Simulation summary

Compound  Space group  System  Theory  Remark  Result
PbRh2O4  Pmmn, no. 59  -  r²SCAN  -  calculated density 8.27 g/cm3; atomisation energy per atom 4.55 eV per atom
Ta8W  P-31m, no. 162  -  r²SCAN  -  compression modulus 212 GPa
Sr4Sb2Se (10-1) surface  Cc, no. 9  -  r2SCAN+rVV10  perhaps lowered by a distortion  specific surface energy 0.73 J m-2
Cu4O3  I41/amd  temperature: 300  r2SCAN+U  without scattering by spins  lattice thermal conductivity along the most conductive direction at 300 K (BTE, r2SCAN+U) 16.17 W/m-K; orientation-averaged κ_ph at 300 K with all elements monoisotopic (Boltzmann transport, r2SCAN with a Hubbard U correction) 14.65 W/m-K; lattice thermal conductivity along the a axis at 300 K from the Boltzmann transport equation with r2SCAN+U 16.17 W/m-K; b-axis κ_L at 300 K from the phonon BTE with r2SCAN+U 16.17 W/m-K; κ_L along c at 300 K (r2SCAN+U, phonon BTE) 10.30 W/m-K
Sc6Zr2C6NH  Fm-3m, no. 225  -  GGA-PBEsol  -  calculated density 4.55 g/cm3; energy above the lowest-energy combination of other phases 27 meV per atom; electronic DOS g(E_F) 0.26 per eV per atom
wolframite-type gallium niobate  -  -  HSE  -  theoretical electronic band gap 4.67 eV
YBiO3 (0001) surface  R-3, no. 148  -  r²SCAN  -  E_vac − E_VBM 4.83 eV
ZnSc8Hf7N16 (10-14) surface  R-3m, no. 166  -  r²SCAN  -  specific surface energy 1.53 J m-2